compound	symmetry	theory	remark	electron-phonon coupling constant λ	λtr (∥ a)	transport e-ph coupling strength in the b direction, λtr,b	transport electron-phonon coupling constant λtr along c	ω_log [meV]
Cu2Lu	Imma	DFT-PBEsol	not checked against measurements	0.344	0.372	0.319	0.351	10.1